Simulation summary

Q: What does MACE-MPA-0 (machine-learned potential) give for a (100) slab of Al₂BaPt₂ (P4/nmm) (6.6 Å slab)?
A: The surface energy γ is 0.76 J/m^2.

Q: What does PBEsol+D3(BJ) give for a (010) slab of Hg₂MgTe₃ (Cc) (6.9 Å slab) (remark: doubtful: it includes the strain energy of another functional's geometry)?
A: The surface energy γ is 0.52 J/m^2.

Task: estimate the PBEsol result for the (100) surface of WRuO4 (Cmmm) (6.8 Å film).
Answer: surface energy γ 1.29 J/m^2

Task: estimate the r²SCAN+rVV10 result for the (11-20) surface of MgLu2TiO6 (R-3) (10.9 Å film).
Answer: surface energy γ 1.43 J/m^2

Task: estimate the HSE06 result for a (0001) slab of Au₃Mn (P6₃/mmc) (4.7 Å slab) (remark: not the ground state; doubtful: it includes the strain energy of another functional's geometry).
Answer: surface energy γ 0.74 J/m^2

Task: estimate the vdW-DF-cx result for the (001) surface of Ti2Au (I4/mmm) (5.6 Å film).
Answer: surface energy γ 3.01 J/m^2

Task: estimate the r²SCAN+D4 result for the (001) surface of Sr2SiO4 (Fddd) (12.9 Å film) (remark: doubtful: it includes the strain energy of another functional's geometry).
Answer: surface energy γ 0.89 J/m^2

Task: estimate the HSE06 result for a (001) slab of AgSr₄ (I4/m) (8.1 Å slab) (remark: doubtful: it includes the strain energy of another functional's geometry).
Answer: surface energy γ 0.43 J/m^2

Q: What does HISS give for the (001) surface of CaCu2In (Pmma) (7.2 Å film) (remark: doubtful: it includes the strain energy of another functional's geometry)?
A: The surface energy γ is 0.71 J/m^2.

Task: estimate the PBEsol result for a (112̄0) slab of C₂SbSnZr₄ (P6̄m2) (5.1 Å slab).
Answer: surface energy γ 2.00 J/m^2

Task: estimate the r2SCAN result for a (110) slab of AgMgSn (F4̄3m) (13.7 Å slab).
Answer: surface energy γ 0.85 J/m^2

Q: What does PBEsol give for the (0001) surface of Au3Ag (P63/mmc) (9.6 Å film)?
A: The surface energy γ is 0.97 J/m^2.

Q: What does PBEsol give for a (100) slab of Al₂AsInP₂ (I4̄m2) (8.0 Å slab)?
A: The surface energy γ is 0.81 J/m^2.

Task: estimate the HSE06 result for a (100) slab of CoFe₄Pt₃ (I4/mmm) (5.6 Å slab) (remark: doubtful: it includes the strain energy of another functional's geometry).
Answer: surface energy γ 2.03 J/m^2

Q: What does r²SCAN+rVV10 give for a (001) slab of Ag₂Al (C2/c) (11.5 Å slab)?
A: The surface energy γ is 1.12 J/m^2.

Task: estimate the MACE-MPA-0 (machine-learned potential) result for the (010) surface of Ta2NbAsP2 (Amm2) (14.9 Å film).
Answer: surface energy γ 2.16 J/m^2

Task: estimate the r²SCAN+SOC result for a (100) slab of Mo₁₀W (C2/m) (14.3 Å slab) (remark: doubtful: it includes the strain energy of another functional's geometry).
Answer: surface energy γ 3.28 J/m^2

Q: What does r2SCAN give for a (100) slab of As₄Ga₃In₂Sb (I4̄m2) (8.4 Å slab)?
A: The surface energy γ is 0.55 J/m^2.

Task: estimate the PET-MAD-S 1.6 (machine-learned potential) result for the (110) surface of Rh2NiAl3 (P4/mmm) (8.4 Å film).
Answer: surface energy γ 1.90 J/m^2

Q: What does SevenNet-0+D3(BJ) (machine-learned potential) give for the (010) surface of Ba3MgGe2 (Ibam) (15.3 Å film)?
A: The surface energy γ is 0.31 J/m^2.

Task: estimate the PBEsol result for a (110) slab of Ba₃O₂ (I4₁md) (5.5 Å slab).
Answer: surface energy γ 0.28 J/m^2

Q: What does PBEsol give for a (110) slab of BeN₂OSr₃ (P4/mmm) (10.6 Å slab)?
A: The surface energy γ is 0.58 J/m^2.

Q: What does BLYP give for a (110) slab of Al₂Ca₃Ge₄ (C2/m) (15.4 Å slab) (remark: doubtful: it includes the strain energy of another functional's geometry)?
A: The surface energy γ is 0.56 J/m^2.

Q: What does PBEsol give for a (100) slab of N₅Sc₄Y (I4/m) (3.6 Å slab)?
A: The surface energy γ is 1.69 J/m^2.

Task: estimate the r²SCAN+rVV10 result for the (100) surface of RhCoP (P4/nmm) (8.7 Å film).
Answer: surface energy γ 2.53 J/m^2

Q: What does PET-MAD-S 1.6 (machine-learned potential) give for a (110) slab of Sr₂Zn₃ (Cmce) (7.4 Å slab)?
A: The surface energy γ is 0.62 J/m^2.

Q: What does r2SCAN give for a (110) slab of La₂O₅Pd₂ (P4₂/m) (9.4 Å slab)?
A: The surface energy γ is 1.25 J/m^2.

Q: What does PBEsol give for a (110) slab of C₂N₃Ti₈ (C2/m) (5.1 Å slab)?
A: The surface energy γ is 2.65 J/m^2.

Task: estimate the vdW-DF3-opt1 result for a (111) slab of Se (Pm3̄m) (6.4 Å slab).
Answer: surface energy γ 0.89 J/m^2
Experimentally, Se (P3121) has a mean surface energy of 0.291 J/m² (sessile drop).

Task: estimate the HISS result for a (100) slab of N₄Sc₄Zr (I4/m) (10.7 Å slab) (remark: doubtful: it includes the strain energy of another functional's geometry).
Answer: surface energy γ 2.07 J/m^2

Task: estimate the HSE06 result for a (112̄0) slab of AlGaP₂ (R3̄m) (9.6 Å slab) (remark: doubtful: it includes the strain energy of another functional's geometry).
Answer: surface energy γ 0.97 J/m^2

Task: estimate the r2SCAN result for a (001) slab of NiSiZr (P4/nmm) (19.0 Å slab).
Answer: surface energy γ 1.78 J/m^2